Computed values

Compound & System & Theory & Remark & Result \\
\hline
gas-phase reaction GaMe2(OEt) → GaMe(OEt) + Me & - & r2SCAN-D4//PBE0-D3(BJ) & not checked against measurements & BDE at 298 K 287.5 kJ/mol \\
methylated amorphous SiO2 with 2.8 Si-CH3/nm² and 1.4 OH/nm² (model of SiOCH) & reaction [C5H9N2]* + RuO4 → [C5H9N2]O2RuO2* at a full inhibitor layer of 1,3-dimethylimidazol-2-ylidene (bound by IMe + H* → C5H9N2*; 0.7 per nm²), 1.45 nm² cell & r2SCAN+rVV10 & an unconfirmed saddle; one patch of a glass that a learned potential made; the slab may have a lower form & d_short(C-O) of the reacting pairs at the TS 1.98 Å; longer active C-O distance in the transition state 1.99 Å \\
amorphous In-Ga-Zn-O (In:Ga:Zn = 2:1:2) & O atom (neighbours Ga at 1.87 Å (which has 4 O), Ga at 1.89 Å (4 O), Zn at 1.94 Å (4 O); 2.47 Å from the defect) at an O vacancy (charge +1; the missing O was bonded to 1 In, 1 Ga and 1 Zn; nearest metals Ga at 1.7 Å, Zn at 1.9 Å, In at 2.1 Å, Zn at 3.3 Å and In at 3.4 Å) & r2SCAN & a learned potential made the glass; this form is never the stable one in HSE06 & s-projected atomic spin population (PAW sphere) 0.007 electrons; atomic p spin population (PAW sphere) 0.044 electrons \\
amorphous In-Ga-Zn-O (In:Ga:Zn = 2:2:1) & In atom (neighbours O at 2.01, 2.10, 2.14, 2.21, 2.39 and 2.51 Å; nearest metal Ga at 2.96 Å; 2.54 Å from the defect) at interstitial H (charge +1; as a hydroxyl; nearest metals Zn at 2.3 Å, In at 2.5 Å, Zn at 2.6 Å, In at 2.6 Å and In at 2.8 Å) & r2SCAN ΔSCF & not checked against measurements; a learned potential made the glass; without the cell's charged background, about 0.2 eV higher per unit of positive charge & EB(In 3d) − ⟨EB(In 3d, defect-free film)⟩ -0.19 eV \\